Calculated properties

## SrEuH2Cl2 (space group P4mm)
r²SCAN results
energy above the convex hull: 2 meV atom⁻¹
atomization energy per atom: 3.67 eV atom⁻¹
mass density: 4.53 g/cc